First-principles data

Formula	Space group	Case	Method	Result	experiment
Ba2PoO4	Cmce	-	r²SCAN	density 6.91 g/cm³; energy above competing phases -7 meV/atom; cohesive energy 4.70 eV/atom	-
CrReB	No. 127	-	r²SCAN	density 13.15 g/cm³; energy above competing phases -3 meV/atom; cohesive energy 6.03 eV/atom; states at Fermi level 0.74 per eV per atom	-
Ba$_2$FeRuO$_6$	No. 225	-	r²SCAN	density 6.79 g/cm³; energy above competing phases -11 meV/atom; cohesive energy 5.40 eV/atom	-
Rb2LiTaO4	Cmc21	-	r²SCAN+rVV10	density 4.86 g/cm³; energy above competing phases 23 meV/atom; cohesive energy 5.40 eV/atom	-
CoS	No. 225	-	r²SCAN	density 4.65 g/cm³; energy above competing phases 96 meV/atom; cohesive energy 4.22 eV/atom; states at Fermi level 0.53 per eV per atom	CoS (P63/mmc): density 5.95 g/cm³, cohesive energy 4.1 eV per atom
Cs$_2$Cu$_2$ZrTe$_4$	No. 132	non-spin-polarized	GGA-PBE	density 5.26 g/cm³; cohesive energy 3.47 eV/atom	-
CsAuTe	No. 63	-	r²SCAN	density 5.85 g/cm³; cohesive energy 2.93 eV/atom	-
LiMg	No. 166	-	r²SCAN	density 1.26 g/cm³; energy above competing phases -9 meV/atom; cohesive energy 1.69 eV/atom; states at Fermi level 0.38 per eV per atom	-